Computed values

Task: estimate the ωB97M-V//ωB97X-D3(BJ) result for the gas-phase dissociation SeMe(iPr)⁻ (in loosely held pieces) → Se(iPr) + CH3⁻ (remark: not checked against measurements; the ion is at best metastable).
Answer: ΔE_diss(0 K) 2.01 eV

Q: What does ωB97M-V//ωB97X-D3(BJ) give for the breakup of the free negative ion VO2Br⁻ into VOBr⁻ and O fragments (remark: not checked against measurements; unsure, as CCSD(T) disagrees)?
A: The ΔE_diss(0 K) is 6.41 eV.

Task: estimate the ωB97M-V//ωB97X-D3(BJ) result for gas-phase cleavage of the Mn⁺–H bond in MnH⁺ to give Mn⁺ and H (remark: not checked against measurements).
Answer: ΔE_diss(0 K) 2.03 eV

Q: What does ωB97M-V//ωB97X-D3(BJ) give for the gas-phase dissociation MnI(CO)5⁺ → Mn(CO)5⁺ + I (remark: not checked against measurements; far from the other functionals; the double hybrid and the other functionals disagree)?
A: The ΔE_diss(0 K) is 1.28 eV.

Q: What does ωB97M-V//ωB97X-D3(BJ) give for the gas-phase dissociation HfCl3(SMe)⁺ → HfCl3⁺ + SMe (remark: not checked against measurements)?
A: The ΔE_diss(0 K) is 2.40 eV.

Q: What does ωB97M-V//ωB97X-D3(BJ) give for the gas-phase dissociation AlMe2Et⁻ → AlMe2⁻ + C2H5 (remark: not checked against measurements; the ion is at best metastable)?
A: The ΔE_diss(0 K) is 2.27 eV.

Task: estimate the ωB97M-V//ωB97X-D3(BJ) result for the gas-phase dissociation SiCl2(NEt2)⁻ → SiCl(NEt2) + Cl⁻ (remark: not checked against measurements).
Answer: ΔE_diss(0 K) 1.40 eV

Task: estimate the ωB97M-V//ωB97X-D3(BJ) result for O⁻ formation from gas-phase NiO⁻ by Ni atom loss (remark: not checked against measurements; unsure, as CCSD(T) disagrees; the double hybrid and the other functionals disagree; a ground state's spin is unsure).
Answer: ΔE_diss(0 K) 3.55 eV